Calculated properties

Sn<sub>5</sub>Te<sub>3</sub>SeS (R3m) | r2SCAN+rVV10 | net magnetic moment 0.00 μB per atom